First-principles data

AlRu in Pm-3m, #221, isolated 1.94 nm thick (100) slab, 13-atomic-layer slab, Al termination on both surfaces, 300 K, current ∥ [010], atomic-sphere projection by DFT (r2SCAN) -> G$_{layer}$/G$_{total}$ (ballistic, layer 7 from the top, Al) 0.7 %
AlCo in Pm-3m, #221, isolated 4.99 nm thick (110) slab, decomposed using atomic-sphere projections, conduction along [001] at 300 K, film of 25 atomic planes by DFT (PBEsol) -> fraction of the ballistic conductance carried by layer 13 from the top (Al/Co) 3.6 %
MoP in P-6m2, #187, isolated 1.75 nm thick (0001) slab, 11 atomic planes, Mo termination on each side, ordered O adsorption on the top surface at 5.5 atoms nm⁻², [11-20] transport at 300 K, from projections onto atom-centered spheres by DFT (r2SCAN) -> G$_{layer}$/G$_{total}$ (ballistic, layer 6 from the top, P) 1.0 %, G$_{layer}$/G$_{total}$ (ballistic, layer 7 from the top, Mo) 13.2 %, G$_{layer}$/G$_{total}$ (ballistic, layer 8 from the top, P) 1.0 %, G$_{layer}$/G$_{total}$ (ballistic, layer 9 from the top, Mo) 18.6 %, G$_{layer}$/G$_{total}$ (ballistic, layer 10 from the top, P) 0.7 %, G$_{layer}$/G$_{total}$ (ballistic, layer 11 from the top, Mo) 18.6 %
Cu in Fm-3m, #225, isolated 1.86 nm thick (111) slab, 9 atomic planes, ordered array of 9 O adatoms per nm² on the upper surface, at 300 K, current flow in the [10-1] direction, resolved by projecting onto atom-centered spheres by DFT (r2SCAN) (remark: magnetic here, unlike the bulk, perhaps spuriously; functionals differ widely on its moments) -> fraction of the ballistic conductance carried by the adsorbed O atoms 3.9 %, proportion of the total ballistic conductance G$_{bal}$ in atomic plane 1, counting from the top 9.1 %, proportion of the total ballistic conductance G$_{bal}$ in atomic plane 2, counting from the top 9.7 %, proportion of the total ballistic conductance G$_{bal}$ in atomic plane 3, counting from the top 10.9 %, proportion of the total ballistic conductance G$_{bal}$ in atomic plane 4, counting from the top 11.1 %, proportion of the total ballistic conductance G$_{bal}$ in atomic plane 5, counting from the top 11.0 %